{"compound": "elementary step CH2C(O)CHCC* + * → CCCHCO* + CH2* on Ru(10-11)", "method": "r²SCAN+rVV10//rev-vdW-DF2", "remark": "not checked against measurements", "reaction energy (each species adsorbed separately) [eV]": 0.08}
{"compound": "the reaction Ti(C2H5)Cl3* → TiCl3* + C2H5* on Al-terminated γ-TiAl(110)", "method": "RPBE//rev-vdW-DF2", "remark": "this method puts whole depositions too far uphill; may include the slab's own magnetism", "reaction energy (each species adsorbed separately) [eV]": 0.07}
{"compound": "the reaction TiCl4* + Al* → TiCl3* + AlCl* on Al-terminated Al3Ti(110)", "method": "rev-vdW-DF2", "remark": "this method puts whole depositions too far uphill", "reaction energy (each species adsorbed separately) [eV]": 0.13}
{"compound": "the reaction H2* → 2 H* on Mo(110) precovered with 6.2 Br per nm²", "system": "1.12 nm² cell", "method": "rev-vdW-DF2", "remark": "not checked against measurements", "reaction energy (each species adsorbed separately) [eV]": -0.94}
{"compound": "the reaction CH2CHCHCH* → CHCHCHCH* + H* on Si-terminated C54-TiSi2(111)", "method": "RPBE//rev-vdW-DF2", "remark": "not checked against measurements; the surface itself rearranges", "reaction energy (each species adsorbed separately) [eV]": 0.25}
{"compound": "amorphous fluorinated silicon oxide (SiOF) with 7 at.% fluorine (simulation cell Si36F8O68)", "system": "reaction Si-O + HCl → Si-Cl + H-O of one molecule with one Si-O bond, at one 1.62 Å bond picked for a low product, with the attacked Si bonded to 1 F and 3 O, and the leaving O to 2 Si at an angle of 135° to the bond", "method": "PBE0-D3(BJ) on r²SCAN+rVV10 geometries", "remark": "the same calculation in r2SCAN+rVV10 missed its lab check on reaction energies; the glass is a bond-switching model", "reaction energy (from the free gas and the empty glass, negative if favourable) [eV]": -0.22}
{"compound": "H-free amorphous silicon oxycarbide with 9 at.% C (Si42C10O64 model)", "system": "reaction Si-O + HCl → Si-Cl + H-O of one molecule with one Si-O bond, one bond chosen as representative, 1.66 Å long, coordination 3 O + 1 C at the attacked Si and 2 Si at the leaving O, angle at that O 129°", "method": "rev-vdW-DF2 on r²SCAN+rVV10 geometries", "remark": "the same calculation in r2SCAN+rVV10 missed its lab check on reaction energies; the glass is a bond-switching model", "reaction energy (from the free gas and the empty glass, negative if favourable) [eV]": 1.36}
{"compound": "reaction Cu(iPr-amd)* → Cu* + iPr-amd* on Al-terminated θ-CuAl2(001)", "system": "iPr-amd: N,N'-diisopropylacetamidinate", "method": "optB88-vdW//rev-vdW-DF2", "remark": "this method puts whole depositions too far uphill; the surface itself rearranges", "reaction energy (each species adsorbed separately) [eV]": -0.16}
{"compound": "reaction Al(C2H5)2(Cp)* → Al(C2H5)2* + (Cp)* on Al/Ir-terminated IrAl(110)", "method": "optB88-vdW//rev-vdW-DF2", "remark": "this method puts whole depositions too far uphill", "reaction energy (each species adsorbed separately) [eV]": 0.16}
{"compound": "dissociation of adsorbed Si2H6 into 2 adsorbed SiH3 on Ir(111) at an acac precoverage of 1.9 nm⁻²", "system": "1.61 nm² cell, acac: acetylacetonate", "method": "optB88-vdW//rev-vdW-DF2", "remark": "not checked against measurements; an adsorbed state may be short-lived; only a state on top of the layer, and a chemisorbed one may have been missed; it may split as it lands; a bond is so stretched that an adsorbate may be little more than its pieces", "reaction energy (each species adsorbed separately) [eV]": -3.54}
{"compound": "clean tungsten (110) surface", "system": "reaction MoO2Cl2 → MoO2Cl* + Cl* at a full inhibitor layer of 3-hexyne (bound by hexyne → C6H9* + ½ H2; 3.4 per nm²), less one molecule per cell,, 1.48 nm² supercell", "method": "r²SCAN+rVV10", "remark": "not checked against measurements", "reaction energy (from the separated reactants to the adsorbed products) [eV]": -5.07}
{"compound": "SiOCH, modeled as methylated amorphous SiO2 with 2.8 Si-CH3 and 1.4 OH per nm²", "system": "reaction O-H* + Si3H8 → O-SiH2(SiH3)* + SiH4, 1.45 nm² supercell", "method": "HSE06-D3(BJ)//r²SCAN+rVV10", "remark": "not checked against measurements; one patch of a glass that a learned potential made; the slab may have a lower form", "reaction energy (from the separated reactants to the adsorbed products) [eV]": -1.31, "reaction energy (from the separated reactants to the separated products) [eV]": -1.11, "desorption energy of the gaseous product [eV]": 0.21}